PdAu<sub>6</sub>In<sub>2</sub> (space group C2/m) was studied in SevenNet-l3i5 (machine-learned potential), where its lowest optical phonon at the zone centre (negative if imaginary) equals 32.01 cm⁻¹.

SrLaTeSe (space group R3m) was studied in PET-OMat-S (machine-learned potential), where its lowest optical phonon at the zone centre (negative if imaginary) equals 97.50 cm⁻¹.